Calculations on the Cl-Ti pair (Cl_C–Ti_Si) in 4H-SiC (4H polytype, charge +1, spin 1, on the quasi-cubic site of C and the quasi-cubic site of Si, about Cs symmetry, nucleus: Ti with 4 C at 1.96 to 2.38 Å, 1 Cl at 2.41 Å and 1 Si at 2.63 Å, part of the defect and with the most spin) with r2SCAN on HSE06 geometries (remark: the ground state is unsure) yield a spin density integrated over the atom's Voronoi cell of 0.698 electrons.